Simulation summary

With DFT-PBEsol, we obtain for orthorhombic GaN3Sc2 (Cmc21, #36) (remark: doubtful: the cell and its end members may not have kept one structure) a ΔE_mix vs. P63mc GaN and P63mc ScN of 116.9 meV per atom.